Simulation summary

Calculations on an O atom (bonded to 1 Ga and 2 Zn; to 1 In, 1 Ga and 2 Zn without the defect; 3.22 Å from the defect) at interstitial H (charge -1; as a hydroxyl; nearest metals Ga at 2.3 Å, Zn at 2.5 Å, Zn at 2.6 Å, In at 3.0 Å and Zn at 3.1 Å) in a-InGaZnO₄ (cooling rate 3 K/ps) with r2SCAN (remark: such values missed their lab check; a learned potential made the glass; it may ionize in a larger cell; metals trap two of the electrons, and in HSE06 such forms are almost never as stable as charge +1) yield a ¹⁷O C_Q of 4.33 MHz and an electric field gradient asymmetry parameter of 0.86.